{"compound": "ZnO", "space_group": "P3m1", "method": "r2SCAN+D3(BJ)-ATM", "computed energy gap [eV]": 1.21, "measured": "ZnO (wurtzite, P63mc): band gap 3.35 eV (300 K, direct)"}
{"compound": "BeLi2SiTe4", "space_group": "I-4", "system": "under 6 GPa", "method": "r2SCAN", "atomic volume [Å³/atom]": 24.0}
{"compound": "In4P2AsSb", "space_group": "P-4m2", "method": "PBE0", "computed minimum vertical band gap [eV]": 1.225}
{"compound": "V4C2SSe", "space_group": "P-6m2", "method": "r2SCAN+SOC", "atomic volume [Å³/atom]": 11.7}
{"compound": "ZnCdMgTe2Se", "space_group": "C2", "method": "PET-MAD-S 1.6 (machine-learned potential)", "Hill shear modulus [GPa]": 17.27, "Young's modulus (Voigt–Reuss–Hill average) [GPa]": 45.67, "largest normal-mode wavenumber at the simulation cell's Brillouin-zone center [1/cm]": 292.7, "energy of mixing ΔE_mix (reference states: MgCdZnSe3 and MgCdZnTe3, both in space group Imm2) [meV atom⁻¹]": 17.07, "Poisson's ratio from the Hill-averaged bulk and shear moduli": 0.322, "isotropic aggregate V_P [km/s]": 3.653}
{"compound": "Ba2ZrTiN4", "space_group": "P4mm", "system": "+2.4% biaxial strain in the (001) plane, other dimensions held", "method": "PBEsol", "E_strain [meV atom⁻¹]": 16.48, "direction-averaged in-plane stress σ_ip (positive for tension) [GPa]": 6.450}
{"compound": "Sn2GeSe3", "space_group": "P3m1", "method": "r2SCAN", "compression modulus [GPa]": 31}
{"compound": "Ca2SSe", "space_group": "P4/mmm", "method": "PBEsol", "atomic volume [Å³/atom]": 23.8}
{"compound": "Al2Ga2Ba2Se3S5", "space_group": "P1", "method": "PBEsol", "average high-frequency dielectric constant": 5.315, "polarization-averaged long-wavelength refractive index": 2.305}
{"compound": "CoLaP", "space_group": "I4_1md", "system": "-1.6% (001) biaxial strain", "method": "r2SCAN", "softest optical mode frequency at q = 0 (negative if unstable) [1/cm]": 86.01}
{"compound": "PbSrCl4", "space_group": "P4/mmm", "method": "SevenNet-0 (machine-learned potential)", "remark": "without LO-TO splitting", "highest optical phonon frequency at Γ [1/cm]": 175}
{"compound": "AgLi5H4At2", "space_group": "C222", "method": "r2SCAN", "softest optical mode frequency at q = 0 (negative if unstable) [1/cm]": -198.2, "average high-frequency dielectric constant": 4.926, "polarization-averaged long-wavelength refractive index": 2.219}
{"compound": "Pt2VSe4Te2", "space_group": "C2/m", "method": "TPSS", "N(E) within ~0.2 eV of E_F [states/eV per atom]": 0.465, "spin polarization around the Fermi energy [%]": 54.62, "max. atomic spin moment m_s [μ_B]": 1.626}
{"compound": "HfZn2Si", "space_group": "P4/mmm", "method": "PET-OMat-S (machine-learned potential)", "atomic volume [Å³/atom]": 15.9}
{"compound": "PdV5", "space_group": "Cmmm", "method": "r2SCAN+rVV10", "N(E) within ~0.2 eV of E_F [states/eV per atom]": 0.848}
{"compound": "Sn2Ni2ScLa", "space_group": "P-3m1", "system": "under 1 GPa", "method": "HSE06", "computed energy gap [eV]": 0.00}
{"compound": "Ga5PAs2Sb2", "space_group": "R3m", "method": "PBEsol", "compression modulus [GPa]": 62}
{"compound": "Al4NPAs2", "space_group": "Pm", "method": "HSEsol", "computed energy gap [eV]": 0.39}
{"compound": "Ga4YSr", "space_group": "F-43m", "method": "r2SCAN+D3(BJ)", "atomic volume [Å³/atom]": 20.4}
{"compound": "Al4CuRu", "space_group": "P4/mcc", "method": "r2SCAN", "remark": "doubtful", "atomic volume [Å³/atom]": 16.5}
{"compound": "AuPt", "space_group": "R-3m", "system": "keeping the PtPd lattice", "method": "PBEsol+SOC", "N(E) within ~0.2 eV of E_F [states/eV per atom]": 0.529, "Fermi-surface average of v_F [10⁵ m/s]": 6.290}
{"compound": "Na2CaZnF6", "space_group": "Fm-3m", "method": "r2SCAN", "electron band mass [m_0]": 0.57}
{"compound": "Ca2SrSb2", "space_group": "P-3m1", "method": "PET-OMat-S+D3(BJ) (machine-learned potential)", "C44 [GPa]": 26.07, "Poisson's ratio from the Hill-averaged bulk and shear moduli": 0.278, "isotropic aggregate V_P [km/s]": 3.740, "polycrystalline shear wave velocity [km/s]": 2.075, "Debye temperature derived from elastic moduli [K]": 210.3}
{"compound": "ZrSrSi2O7", "space_group": "C2", "system": "+2% equibiaxial strain in (001), other strain components zero", "method": "HSE06", "computed minimum vertical band gap [eV]": 6.293}
{"compound": "SnLaSiSb", "space_group": "Pmmm", "method": "PET-OMat-S (machine-learned potential)", "remark": "doubtful: the cell and its end members may not have kept one structure", "energy of mixing ΔE_mix (reference states: LaSn2Sb and LaSi2Sb, both in space group P4/mmm) [meV atom⁻¹]": 34.86}
{"compound": "RuNb11", "space_group": "Immm", "method": "AM05", "N(E) within ~0.4 eV of E_F [states/eV per atom]": 1.124}
{"compound": "Sr3S2Te", "space_group": "P-3m1", "method": "SOGGA11-X", "computed energy gap [eV]": 3.98}
{"compound": "SrZn2As2", "space_group": "I4/mmm", "method": "HSE06", "atomic volume [Å³/atom]": 22.0}
{"compound": "Pt6TiHf2Sr3", "space_group": "Cmmm", "method": "r2SCAN+rVV10", "remark": "doubtful: it includes the strain energy of another functional's geometry", "heat of formation [eV atom⁻¹]": -0.95}
{"compound": "Pd2Ge", "space_group": "P4/nmm", "method": "HSE06", "computed energy gap [eV]": 0.00}
{"compound": "In2BaO4", "space_group": "Fd-3m", "system": "under 6 GPa", "method": "r2SCAN", "lattice constant a [Å]": 9.511, "ρ_calc [g/cm³]": 6.653, "average nearest-neighbor distance [Å]": 2.225, "minimum first-shell distance around O [Å]": 2.194, "distance from oxygen to the furthest atom in its first coordination sphere [Å]": 2.411, "dilatation ΔV/V [%]": -4.375}
{"compound": "PbBa2S3", "space_group": "P-3m1", "method": "HSE06", "computed energy gap [eV]": 2.79}